Computed values

At the HISS level, an interstitial O2 molecule in amorphous In-Ga oxide (In:Ga = 1:2) (at a site beside a void where it rests at charge 0 as a triplet O2 molecule, with O bonded to no metal, and O bonded to no metal) (remark: a learned potential made the glass; not checked against measurements, and a related check on crystals missed; one site in one model) shows a (0/-1) CTL below the CBM of 1.56 eV. According to HISS, interstitial O in a-InGaZnO$_4$ at a reduced density of 5.24 g/cm³ (peroxo site, q = 0 geometry: d(O–Zn) = 2.11 Å, d(O–In) = 2.21 Å, d(O′–Ga) = 1.90 Å, d(O′–In) = 2.25 Å) (remark: a learned potential made the glass; not checked against measurements, and a related check on crystals missed; a single hole may be bound too weakly; one site in one model) has a (0/-1) CTL below the CBM of 1.07 eV, a (-1/-2) CTL below the CBM of 1.58 eV, a (0/-1) CTL above the VBM of 2.15 eV and a (-1/-2) CTL above the VBM of 1.64 eV. At the hybrid DFT (HSE06) level, H_i in a-In-Zn-O (In:Zn = 2:1) (structure 7, 168 atoms per cell) (remark: a learned potential made the glass; not checked against measurements; the RPA puts such levels lower in energy) shows a level depth E$_C$ − ε(+1/-1) with each charge at its own most stable site (charge -1 limited to the hydride form) of -1.20 eV and a (+1/-1) charge transition level below the conduction band minimum, between the most stable site of each charge state of -0.89 eV. According to DD-PBE0, the Cl_O defect in a-In-Ga-Zn-O with a cation ratio of In:Ga:Zn = 1:3:2 (threefold O site in the pristine host, with Ga at 1.85 Å and In at 2.09 and 2.09 Å) (remark: a learned potential made the glass; not checked against measurements; one site in one model) has a (+1/-1) CTL below the CBM of 0.14 eV. At the DFT (r2SCAN) level, a single Cl-for-O substitution in amorphous-phase Ga$_2$O$_3$ (site: O, original bonds: O–Ga 1.86 Å, O–Ga 1.86 Å, O–Ga 1.91 Å) (remark: a learned potential made the glass; not checked against measurements; one site in one model; the ion has left its site, so it's more like an interstitial near a neutral vacancy; includes a lasting rearrangement of the glass) shows a (+1/-1) CTL below the CBM of -0.29 eV. At the HISS level, the F_O defect in a-In-Ga-Zn-O with a cation ratio of In:Ga:Zn = 1:1:4 (avg. over sites) (remark: a learned potential made the glass; not checked against measurements; some of its traps are shallow in r2SCAN, and may ionise in a larger cell) shows a (+1/-1) CTL below the CBM of -0.49 eV. At the HSE06 (relaxed in HSE06) level, N on O's site in amorphous In-Ga-Zn oxide (In:Ga:Zn = 2:2:1) (at an O site originally bonded to Ga at 1.89 Å, In at 2.08 Å, In at 2.09 Å) (remark: a learned potential made the glass; not checked against measurements, and a related check on crystals missed; the RPA puts such levels lower in energy; one site in one model) shows a (+1/-1) CTL below the CBM of 0.62 eV. According to DD-PBE0, O interstitial in amorphous In-Ga-Zn-O (In:Ga:Zn = 2:1:1) (at a site where it rests at charge 0 as a peroxide ion, with O bonded to Zn at 2.09 Å, Zn at 2.13 Å, In at 2.36 Å, and O bonded to Ga at 1.95 Å, Zn at 2.08 Å, In at 2.36 Å) (remark: a learned potential made the glass; not checked against measurements, and a related check on crystals missed; one site in one model; includes a lasting rearrangement of the glass) has a (0/-2) CTL below the CBM of 1.34 eV and a (0/-2) CTL above the VBM of 1.91 eV. At the HISS level, F-doped amorphous In-Ga-O (one F_O, In:Ga = 1:5) (site: O, original bonds: O–Ga 1.85 Å, O–Ga 1.87 Å, O–Ga 1.95 Å) (remark: a learned potential made the glass; not checked against measurements; one site in one model; may include the glass's own relaxation; the ion has left its site, so it's more like an interstitial near a neutral vacancy) shows a (+1/-1) CTL below the CBM of -0.12 eV. At the DD-PBE0 level, the F_O defect in a-In-Ga-Zn-O with a cation ratio of In:Ga:Zn = 4:1:1 (first shell of the O site before the defect is introduced: Ga at 2.07 Å, In at 2.18, 2.19 and 2.20 Å) (remark: a learned potential made the glass; not checked against measurements; one site in one model) shows a (+1/-1) CTL below the CBM of -1.45 eV. According to DFT (r2SCAN), the N_O defect in a-In-Ga-Zn-O with a cation ratio of In:Ga:Zn = 5:1:6 (threefold O site in the pristine host, with Ga at 1.82 Å and In at 2.15 and 2.16 Å) (remark: a learned potential made the glass; not checked against measurements, and a related check on crystals missed; a single hole may be bound too weakly; one site in one model; may include the glass's own relaxation) has a (+1/0) CTL below the CBM of 0.15 eV, a (0/-1) CTL below the CBM of -0.02 eV, a (+1/0) CTL above the VBM of 0.97 eV and a (0/-1) CTL above the VBM of 1.14 eV. At the hybrid DFT (HSE06) level, interstitial O$_2$ in an amorphous In–Ga–Zn oxide with atomic ratio In:Ga:Zn = 1:2:1 (at a site beside a void where it rests at charge 0 as a triplet O2 molecule, with O bonded to In at 2.59 Å, and O bonded to In at 2.45 Å) (remark: a learned potential made the glass; not checked against measurements, and a related check on crystals missed; one site in one model; includes a lasting rearrangement of the glass) shows a (0/-1) CTL below the CBM of 1.40 eV and a (-1/-2) CTL below the CBM of 0.49 eV. At the hybrid DFT (HSE06) level, an O vacancy in amorphous In2O3 (mean over 13 sites with 4 In around the O site) (remark: a learned potential made the glass; not checked against measurements; the RPA puts such levels lower in energy; leaves out sites that trap nothing; some of its traps are shallow in r2SCAN, and may ionise in a larger cell) shows a (+2/0) CTL below the CBM of -0.59 eV and a +2/0 defect level depth below the conduction band edge (positive = below E$_C$), after any hop to a lower-energy site in each charge state of -0.79 eV. At the DFT (r2SCAN) level, F-doped amorphous Ga-Zn-O (one F_O, Ga:Zn = 5:1) (site: O, original bonds: O–Ga 1.79 Å, O–Ga 1.88 Å, O–Ga 1.91 Å) (remark: a learned potential made the glass; not checked against measurements; one site in one model) shows a (+1/-1) CTL below the CBM of 0.44 eV. According to DFT (r2SCAN), H interstitial in amorphous In-Ga-Zn-O (In:Ga:Zn = 3:1:2) (structure 4, 168 atoms per cell) (remark: a learned potential made the glass; not checked against measurements; the RPA puts such levels lower in energy) has a level depth E$_C$ − ε(+1/-1) with each charge at its own most stable site (charge -1 limited to the hydride form) of -1.30 eV. At the HSE06 (relaxed in HSE06) level, oxygen vacancy in amorphous In–Ga–O (In:Ga = 2:1) (structure 7, 180 atoms per cell) (remark: a learned potential made the glass; not checked against measurements; the RPA puts such levels lower in energy) shows a (+2/0) charge transition level below the conduction band minimum, between the most stable site of each charge state of -0.51 eV.